First-principles data

When substitutional F on the O site neighboring an O vacancy (F$_{O}$–V$_{O}$) in quartz (SiO$_2$) (P3$_2$21, #154) (net spin 1 μB at charge 0 and 0 μB at charge -1, in a metastable form at charge 0) is calculated with DD-r²SCAN + one-dimensional multiphonon theory with HSE06 coupling (remark: it has rearranged away from the named sites; one vibration describes it poorly; such values missed their lab check badly, and real capture can be far faster), the direct multiphonon-emission cross section for conduction-band electron capture at 300 K, q = 0 is 9.2e-15 cm².